electron-attachment-induced cleavage of vapor-phase IrO2F into neutral IrOF and the atomic oxygen anion / B2GP-PLYP-D3(BJ)//ωB97X-D3(BJ) (remark: not checked against measurements) / 0 K thermochemical threshold energy: 3.18 eV
an adlayer of atomic N on Co/Si-terminated CoSi2(110), 1.21 nm² cell / optB88-vdW//rev-vdW-DF2 (remark: not checked against measurements; the surface itself rearranges; may be far too high, as forms that rebuild the surface were set aside) / adlayer formation energy per adsorbate at 14.0/nm², with gas-phase N2 as the reference state: -0.58 eV / adlayer formation energy per adsorbate at 14.8/nm², with gas-phase N2 as the reference state: -0.56 eV
reaction in which H2O2 oxidizes the Si-Si bond of the silicon model cluster Si(OH)3-SiH3 in water, stepwise oxidative pathway, 1 M etchant, 6 added explicit waters / B3LYP-D4/C-PCM (remark: this method missed its lab check) / ΔG at 25 °C from the lower to the upper of the two points defining the ωB97M-V barrier: 83.6 kJ mol⁻¹
In2O3 (amorphous), O atom (neighbours In at 2.06 Å (which has 6 O), In at 2.11 Å (6 O), In at 2.17 Å (5 O)), quenched sample no. 3, free of defects, convolved with a 1 eV broadening function, energies calibrated on the observed peak of ZnO / r²SCAN with half a core hole (remark: such values missed their lab check; a learned potential made the glass) / onset energy of the oxygen K-edge NEXAFS spectrum at the 0.25 Mb level: 530.85 eV / centroid energy of the O K-edge absorption spectrum between 528 and 548 eV: 538.37 eV / O K-edge XAS peak position (1st of 3 peaks): 533.2 eV / O K-edge absorption peak energy (2nd of 3 peaks): 537.5 eV / O K-edge XAS peak energy E_peak (3rd of 3): 540.2 eV
Ta (space group Im-3m), free-standing 3.98 nm thick (110) film, 17 atomic layers, 300 K, current along [1-1-1] / PBEsol + non-self-consistent spin-orbit coupling on rescaled r²SCAN geometries (remark: not checked against measurements) / ballistic conductance per unit width at E − EF = -0.2 eV: 80.5 G₀/nm / ballistic conductance per unit width at E − EF = -0.1 eV: 76.9 G₀/nm / ballistic conductance per unit width at E − EF = +0.1 eV: 67.8 G₀/nm / ballistic conductance per unit width at E − EF = +0.2 eV: 64.5 G₀/nm
bare Rh(111), O atom (bonded to H and C) of intact adsorbed acetic acid, coverage 1.01 per nm² / PBEsol ΔSCF on r²SCAN+rVV10 geometries / O 1s XPS peak position on a Fermi-referenced binding-energy scale calibrated with one measured line: 533.00 eV
gaseous IrO(OH)2, name: dihydroxooxoiridium / PBE0-D3(BJ)//ωB97X-D3(BJ) (remark: not checked against measurements) / first vertical ionization energy: 9.60 eV / IE_ad: 9.29 eV / vertical electron affinity: 1.28 eV
SiO2 on Si(110) (model 2), Si dangling bond (backed by three Si, a centre of the Pb family) near the interface, 1.2 Å into the Si from interface 1 / HSE (remark: one site in one model; this method failed its lab check) / effective electron correlation energy, U_eff, of the defect in charge state 0: 0.91 eV
CsCl-type RhAl(110)/8 C atoms per nm²/CsCl-type RhAl(110) junction, bottom-to-top order, close-packed directions parallel / GGA-PBEsol (remark: the same calculation in r2SCAN missed its lab check; an idealized interface) / W_sep (weakest cleavage plane): 2.89 J/m²
elementary step CH3CH(CH3)NCHCHNC(CH)CH3* → CH3CH(CH3)NCCHNC(CH)CH3* + H* at the Al/Co-terminated (110) surface of CoAl / harmonic transition-state theory on rev-vdW-DF2 (remark: this method missed its lab check on barriers; the program warned about an electronic state) / 200 °C forward rate constant, log10(k/s⁻¹): 5.8 / 300 °C forward rate constant, log10(k/s⁻¹): 7.1 / 400 °C forward rate constant, log10(k/s⁻¹): 8.0 / log10 of the reverse rate coefficient in s⁻¹ per surface site at 300 °C, for unit coverages of the reacting species: 1.8
Pt2Si(103) (space group I4/mmm, #139), outer planes as cut: Pt/Si/Pt/Pt at depths of 0.0/0.4/0.9/1.8 Å, axes: 4.0 × 4.0 × 6.0 Å / r²SCAN+rVV10//rev-vdW-DF2 (remark: not checked against measurements) / surface energy per unit area: 2.1 J/m²
SiH on Si/Mo(110) at an Si precoverage of 14.3 atoms/nm², periodic surface cell of 1.12 square nanometres / rev-vdW-DF2 (remark: the surface itself rearranges) / d(Si_ads–Mo_surf), shortest: 2.45 Å / d_min(Si_ads-Si_surf): 2.76 Å / adsorbate Si–H bond length: 1.50 Å
Si–H bond cleavage in SiH3-H by H2O in aqueous solution, direct mechanism in pure water, no adduct, 3 extra explicit H2O / ωB97M-V/C-PCM//B3LYP-D4 (remark: this method missed its lab check) / free energy of the pre-reaction complex with respect to the isolated reactants at 25 °C: 22.1 kJ mol⁻¹ / ΔGTS relative to the free reactants at 25 °C (Si–O formed, Si–H broken, 4 H transferred): 137.9 kJ mol⁻¹ / Gibbs free energy of the product complex relative to the separated reactants at 25 °C: -45.8 kJ mol⁻¹
amorphous SiO2 slab with an areal density of 4.1 OH per nm², etch step (*O)3Si(OH) + HF(g) + NH3(g) → (*O)2SiF(OH) + *OH + NH3(g) (HF breaking the Si-O back bond, with NH3 as the proton's relay), four-coordinate silicon site, initial bond distances to oxygen 1.60, 1.63, 1.64 and 1.64 Å, 1.45 nm² cell / RPBE//r²SCAN+rVV10 (remark: r2SCAN+rVV10 missed its lab check on barriers; a better way to the gas may need less; a higher saddle may lie on the way; one patch of a glass that a learned potential made; one site of one small amorphous model; the saddle covers only a later part of the step; the surface is metastable, as it has a lower form) / Ea,overall (largest rise from any state to a later one, incl. desorption): 1.28 eV
Si0.5Ge0.5(100)-2×1 surface with one chlorine atom bonded to each end of every dimer, reaction Cl* + Ge2H6 → H* + GeH2(GeH3)Cl, 1.22 nm² periodic slab model / HSE06-D3(BJ)//r²SCAN+rVV10 (remark: not checked against measurements; one random arrangement of the alloy) / ΔE, separated reactants → adsorbed products: -0.08 eV / overall reaction energy, separated reactants to separated products: 0.25 eV / desorption energy E_des of the gas-phase product: 0.34 eV
HCl(a) → Cl(a) + H(a) on the Ir(111) surface predosed with oxygen to a coverage of 5.8 atoms/nm², periodic surface cell of 1.03 square nanometres / harmonic transition-state theory on r²SCAN+rVV10//rev-vdW-DF2 (remark: the same calculation in rev-vdW-DF2 missed its lab check on clean surfaces' barriers) / log10 of the reverse rate coefficient in s⁻¹ per surface site at 300 °C, for unit coverages of the reacting species: 5.2
amorphous In-Ga-Zn oxide (In:Ga:Zn = 4:1:1), O atom (bonded to 2 In and 1 Ga; 3.71 Å from the defect) at an O vacancy holding two H (charge +2; as one H on metal and a hydroxyl; the missing O was bonded to 3 In and 1 Zn; nearest metals Zn at 1.9 Å, In at 2.1 Å, In at 2.2 Å, In at 2.4 Å and In at 3.6 Å) / LAK on r²SCAN geometries (remark: such values missed their lab check; a learned potential made the glass) / nuclear quadrupole coupling constant C_Q of ¹⁷O: 4.52 MHz
gaseous TaCl4Br⁺, doublet, cation of: bromotetrachlorotantalum / ωB97X-D3(BJ) / shortest centre–ligand Ta–Cl bond distance: 2.210 Å / longest Ta(center)–Cl(ligand) distance: 2.335 Å / distance between the tantalum and bromine atoms: 2.631 Å / smallest Br–Ta–Cl bond angle: 65 ° / ∠(Br–Ta–Cl)_max: 156 ° / θ_min(Cl–Ta–Cl): 91 °
amorphous InGaZnO4 (cooled at 270 K/ps), O atom (bonded to 1 In and 3 Ga; 3.57 Å from the defect) at interstitial H (charge -1; as H on metal; nearest metals In at 1.7 Å, Zn at 3.0 Å, Ga at 3.2 Å, Zn at 3.4 Å and Zn at 3.5 Å) / HSE06 on r²SCAN geometries (remark: such values missed their lab check; a learned potential made the glass; usually not the lowest form at this charge) / nuclear quadrupole coupling constant C_Q of ¹⁷O: 2.43 MHz
amorphous 2:2:1 indium-gallium-zinc oxide, In atom (bonded to 5 O at 2.05 to 2.57 Å), sample 2, generated by quenching, no defect introduced / LAK on r²SCAN geometries (remark: such values missed their lab check, which had only other elements; a learned potential made the glass) / ¹¹⁵In quadrupolar coupling constant C_Q: 253 MHz
the gas-phase dissociation Ir(SiH3) → Ir + SiH3 / PBE0-D3(BJ)//ωB97X-D3(BJ) (remark: not checked against measurements) / ΔE_diss(0 K): 3.02 eV
clean W(110) surface, reaction MoCl5 → MoCl4* + Cl* at a full inhibitor layer of (dimethylamino)trimethylsilane (bound by SiMe3(NMe2) → SiC5H14N* + ½ H2; 2.0 per nm²), 1.48 nm² periodic slab model / optB88-vdW//r²SCAN+rVV10 (remark: not checked against measurements; the inhibitors move aside, over an unknown barrier) / ΔE, separated reactants → adsorbed products: -5.15 eV
gaseous PdBr2, name: palladium dibromide / ωB97M-V without VV10//ωB97X-D3(BJ) (remark: not checked against measurements) / mean static electronic polarizability volume α′: 11.8 Å³
wurtzite-structure Al0.75Sc0.25N with 6.25% anion-site occupancy by oxygen and 2.08% charge-compensating metal-site vacancies, (0001) film, εxx = εyy = 0%, single SQS cell (Al35Sc12N45O3) / r²SCAN (remark: not checked against measurements) / static relative permittivity εr normal to c at constant strain: 8.89 / static k value along c at fixed strain: 11.54